DFT results

RbNaSe in P4/nmm, no. 129 / PBEsol / bulk modulus B_0 21 GPa
ZrSi2CGe2 in Imm2, no. 44, ε_biax = +3% in the (100) plane / r2SCAN (remark: without LO-TO splitting) / ω_max(Γ) 800 cm⁻¹
Pd5Ge in C2/m, on the lattice of Ni5Ge / MACE-MPA-0 (machine-learned potential) / lowest zone-centre optic mode frequency (negative when imaginary) 152.6 cm⁻¹
Si2STe2Se in Cm, no. 8 / HSE12s / calculated bandgap energy 1.71 eV
YScIn2N4 in P4/mmm, no. 123, ε_biax = +3.6% in the (001) plane / PET-OMAD-S (machine-learned potential) / strain energy 29.34 meV per atom / mean in-plane stress (negative in compression) 9.539 GPa
LiC2N3 in Cmcm / rVV10 / atomic volume 11.2 Å³/atom
In4GaP4As in Imm2, no. 44 / PET-OMat-S (machine-learned potential) / atomic volume 25.9 Å³/atom
BeCdGe2Bi4 in I-4 / r2SCAN / ρ 7.288 g/cm3 / average nearest-neighbour interatomic distance 2.649 angstrom / lattice parameter along the a axis 6.307 angstrom / lattice parameter c 12.63 angstrom / Bi-site bond length averaged over the 4 nearest neighbours 2.736 angstrom